First-principles data

ordered Cs2.5Li0.5As (P63/mmc)
functional: r2SCAN+rVV10 shifted to the HSE06 gap
static index of refraction (electronic only): 2.51
ion-clamped dielectric constant: 6.31
index of refraction at 589 nm: 2.60
long-wavelength Δn: 0.009
birefringence Δn at 589 nm: 0.626
photon energy at which the direct absorption coefficient reaches 1 μm⁻¹: 1.38 eV

Au2CuFrS2 (C2/m)
functional: r2SCAN+rVV10 shifted to the HSE06 gap
static index of refraction (electronic only): 2.35
ion-clamped dielectric constant: 5.51
index of refraction at 589 nm: 2.53
long-wavelength Δn: 0.309
birefringence Δn at 589 nm: 0.437
photon energy at which the direct absorption coefficient reaches 1 μm⁻¹: 2.71 eV

TlGaSiF6 (P3m1)
functional: r2SCAN shifted to the HSE06 gap+SOC
static index of refraction (electronic only): 1.67
ion-clamped dielectric constant: 2.79
index of refraction at 589 nm: 1.70
long-wavelength Δn: 0.016
birefringence Δn at 589 nm: 0.016
reciprocal dispersive power: 32

AuRbBr2Cl2 (C2/c)
functional: r2SCAN+rVV10 shifted to the HSE06 gap
static index of refraction (electronic only): 2.14
ion-clamped dielectric constant: 4.57
index of refraction at 589 nm: 2.45
long-wavelength Δn: 0.176
birefringence Δn at 589 nm: 0.467
photon energy at which the direct absorption coefficient reaches 1 μm⁻¹: 2.49 eV

ScNi2SbO6 (R3)
functional: r2SCAN+U shifted to the HSE06 gap
static index of refraction (electronic only): 2.02
ion-clamped dielectric constant: 4.07
index of refraction at 589 nm: 2.06
long-wavelength Δn: 0.021
birefringence Δn at 589 nm: 0.022
reciprocal dispersive power: 34

CoRaIO6 (P312)
functional: r2SCAN shifted to the HSE06 gap
static index of refraction (electronic only): 1.91
ion-clamped dielectric constant: 3.66
index of refraction at 589 nm: 1.95
long-wavelength Δn: 0.103
birefringence Δn at 589 nm: 0.120
reciprocal dispersive power: 31

CaY2Se4 (Pnma)
functional: r2SCAN+rVV10 shifted to the HSE06 gap
static index of refraction (electronic only): 2.51
ion-clamped dielectric constant: 6.31
index of refraction at 589 nm: 2.71
long-wavelength Δn: 0.073
birefringence Δn at 589 nm: 0.102
photon energy at which the direct absorption coefficient reaches 1 μm⁻¹: 2.73 eV

BiMgSr2Sb (Cmc21)
functional: r2SCAN+rVV10 shifted to the HSE06 gap
static index of refraction (electronic only): 3.09
ion-clamped dielectric constant: 9.53
index of refraction at 589 nm: 4.01
long-wavelength Δn: 0.063
birefringence Δn at 589 nm: 0.491
photon energy at which the direct absorption coefficient reaches 1 μm⁻¹: 1.40 eV

ordered AlSeI0.5Cl0.5 (Cm)
functional: r2SCAN+rVV10 shifted to the HSE06 gap
static index of refraction (electronic only): 2.06
ion-clamped dielectric constant: 4.24
index of refraction at 589 nm: 2.13
long-wavelength Δn: 0.099
birefringence Δn at 589 nm: 0.110
reciprocal dispersive power: 21

BaTi2P4O14 (C2/c)
functional: r2SCAN+U shifted to the HSE06 gap
static index of refraction (electronic only): 1.69
ion-clamped dielectric constant: 2.86
index of refraction at 589 nm: 1.71
long-wavelength Δn: 0.029
birefringence Δn at 589 nm: 0.033
reciprocal dispersive power: 46

TaBiCaO6 (P-31c)
functional: r2SCAN shifted to the HSE06 gap
static index of refraction (electronic only): 2.08
ion-clamped dielectric constant: 4.34
index of refraction at 589 nm: 2.17
long-wavelength Δn: 0.234
birefringence Δn at 589 nm: 0.281
reciprocal dispersive power: 16

BaAcBS4 (P21/m)
functional: r2SCAN shifted to the HSE06 gap
static index of refraction (electronic only): 2.29
ion-clamped dielectric constant: 5.27
index of refraction at 589 nm: 2.39
long-wavelength Δn: 0.052
birefringence Δn at 589 nm: 0.060
reciprocal dispersive power: 20

RbCdB3O6 (C2/c)
functional: r2SCAN shifted to the HSE06 gap
static index of refraction (electronic only): 1.59
ion-clamped dielectric constant: 2.54
index of refraction at 589 nm: 1.61
long-wavelength Δn: 0.085
birefringence Δn at 589 nm: 0.088
reciprocal dispersive power: 63

Ga2TlF9 (P321)
functional: r2SCAN shifted to the HSE06 gap
static index of refraction (electronic only): 1.53
ion-clamped dielectric constant: 2.35
index of refraction at 589 nm: 1.55
long-wavelength Δn: 0.024
birefringence Δn at 589 nm: 0.025
reciprocal dispersive power: 51

Mg3CaSiN4 (I41/a)
functional: r2SCAN shifted to the HSE06 gap
static index of refraction (electronic only): 2.09
ion-clamped dielectric constant: 4.37
index of refraction at 589 nm: 2.16
long-wavelength Δn: 0.056
birefringence Δn at 589 nm: 0.069
reciprocal dispersive power: 23

UHg3Ag2S6 (C2/m)
functional: r2SCAN+rVV10 shifted to the HSE06 gap
static index of refraction (electronic only): 3.15
ion-clamped dielectric constant: 9.90
index of refraction at 589 nm: 3.38
long-wavelength Δn: 0.335
birefringence Δn at 589 nm: 0.901
photon energy at which the direct absorption coefficient reaches 1 μm⁻¹: 1.36 eV